NaNbSe2 in P63/mmc | r2SCAN+rVV10 | magnetic moment per atom: 0.00 μ_B/atom
CaGdTiNbO7 in Imma, (101) surface | r²SCAN | surface formation energy: 1.42 J/m²